{"compound": "monoclinic Ca5LaN4", "space_group": "C2/m, no. 12", "system": "(010) surface plane, 3.6 Å thick", "method": "HSE", "calculated bandgap energy [eV]": 0.00}
{"compound": "orthorhombic SrScAgSSe2", "space_group": "Cmcm, no. 63", "system": "(110) surface plane, 3.8 Å thick", "method": "MS1", "remark": "doubtful: it includes the strain energy of another functional's geometry", "specific surface energy [J/m²]": 0.60}
{"compound": "tetragonal ZrNb5Ir2", "space_group": "P-4m2, no. 115", "method": "GGA-PBEsol", "D(E) averaged from about 0.4 eV below to about 0.4 eV above EF [states/eV per atom]": 0.721}
{"compound": "tetragonal MgSc4Al5", "space_group": "P4/mmm, no. 123", "system": "(101) surface plane, 9.3 Å thick", "method": "HSE", "calculated bandgap energy [eV]": 0.00}
{"compound": "CrB-type ScSi", "space_group": "Cmcm, no. 63", "method": "r²SCAN+D3(BJ)-ATM", "D(E) averaged from about 0.4 eV below to about 0.4 eV above EF [states/eV per atom]": 0.482}
{"compound": "trigonal Mg2BeCd3Te6", "space_group": "P3m1, no. 156", "method": "r²SCAN", "unit-cell parameter a [Å]": 4.508, "unit cell dimension c [Å]": 22.30}
{"compound": "rhombohedral Mg3Pb4S7", "space_group": "R-3m, no. 166", "system": "neutral S-site vacancy (site 4 of 4), 42-site supercell, all Δμ = 0 relative to the elemental phases", "method": "DFT-LDA", "remark": "doubtful: it includes the strain energy of another functional's geometry", "defect formation enthalpy ΔHf [eV]": 3.53}
{"compound": "monoclinic Pb3S2I2", "space_group": "C2/m, no. 12", "method": "HLE17", "directionally averaged hole effective mass (harmonic mean) [m_e]": 0.536}
{"compound": "orthorhombic LaPd2SbP", "space_group": "Cmme, no. 67", "system": "Li substituting for Pd (5-fold site), site fraction 1/12", "method": "r²SCAN", "D(E) averaged from about 0.4 eV below to about 0.4 eV above EF [states/eV per atom]": 0.400}
{"compound": "monoclinic Y3Rh8Ga", "space_group": "Cm, no. 8", "method": "GGA-PBEsol", "D(E) averaged from about 0.4 eV below to about 0.4 eV above EF [states/eV per atom]": 0.929}
{"compound": "rhombohedral Sr3BiO6", "space_group": "R-3, no. 148", "system": "Ba substituting for Sr (site 2 of 2), 8.33% Ba-doped", "method": "r²SCAN", "unit-cell parameter a [Å]": 6.221, "unit cell dimension c [Å]": 14.80, "mean dopant-site bond length (CN = 6) [Å]": 2.801, "relative variation of the volume per atom [%]": 0.570}
{"compound": "tetragonal Ga2AlNP2", "space_group": "I-4m2, no. 119", "method": "r²SCAN", "volume per atom [Å³ per atom]": 17.0}
{"compound": "tetragonal Ru2Al3", "space_group": "I4/mmm, no. 139", "method": "PBEsol+DMFT", "highest long-lived on-site d-electron moment in the paramagnetic (PM) phase [μB]": 0.000, "largest instantaneous d-shell magnetic moment [μB]": 1.364}
{"compound": "orthorhombic KSmF4", "space_group": "Pnma, no. 62", "method": "GGA-PBEsol", "largest atomic spin magnetic moment [μB]": 4.864}
{"compound": "hexagonal Pu2O3", "system": "neutral Pu-site vacancy, 30-atom simulation cell", "method": "GGA-PBEsol", "remark": "doubtful", "D(E) averaged from about 0.4 eV below to about 0.4 eV above EF [states/eV per atom]": 1.651, "spin polarization near the Fermi level [%]": 100}
{"compound": "tetragonal ScGa3Al2N6", "space_group": "P-4m2, no. 115", "system": "Zn substituting for Ga (site 1 of 2), site fraction 1/12", "method": "r²SCAN", "unit-cell parameter a [Å]": 3.191, "unit cell dimension c [Å]": 13.61, "mean dopant-site bond length (CN = 4) [Å]": 2.024, "relative variation of the volume per atom [%]": 0.214}
{"compound": "cubic SrCaSi", "space_group": "F-43m, no. 216", "method": "GW (G0W0@r²SCAN)", "calculated bandgap energy [eV]": 1.06}
{"compound": "orthorhombic La4SbSe2S", "space_group": "Imma, no. 74", "system": "neutral Sb-site vacancy, 32-atom simulation cell", "method": "WC", "D(E) averaged from about 0.4 eV below to about 0.4 eV above EF [states/eV per atom]": 0.604}
{"compound": "rhombohedral Ni", "space_group": "R-3m, no. 166", "system": "neutral vacancy (site 1 of 2), 27-atom simulation cell", "method": "r²SCAN", "D(E) averaged from about 0.4 eV below to about 0.4 eV above EF [states/eV per atom]": 1.109, "spin polarization near the Fermi level [%]": -72.51, "total spin magnetic moment of the cell [μB]": 18.18, "largest atomic spin magnetic moment [μB]": 0.820}
{"compound": "orthorhombic Sn2Si2CGe3", "space_group": "Cmm2, no. 35", "method": "DFT-LDA", "calculated energy of the lowest unoccupied state relative to the highest occupied state [eV]": 0.000}
{"compound": "Sr3CaIrO6", "space_group": "R-3c", "system": "Cl substituting for O, 1 in 24", "method": "vdW-DF-cx", "total spin magnetic moment of the cell [μB]": 2.985, "largest atomic spin magnetic moment [μB]": 0.543}
{"compound": "monoclinic ordered HfSe1.25Te0.75", "space_group": "Pm, no. 6", "system": "ultrathin sheet, 2 monolayers", "method": "N12-SX", "remark": "doubtful: this k-mesh is coarse for a metal", "ionization energy [eV]": 5.14}
{"compound": "Sr2Rh", "system": "(111) film, about 8 Å thick, with Na for the outermost Sr", "method": "HSE", "calculated direct band gap [eV]": 0.650}
{"compound": "monoclinic Cd4ZnSe2Te3", "space_group": "C2, no. 5", "system": "As substituting for Te (site 3 of 3), site fraction 1/9", "method": "SOGGA", "calculated largest spacing between adjacent energy levels near the Fermi level [eV]": 0.346, "calculated energy of the lowest unoccupied state relative to the highest occupied state [eV]": 0.000}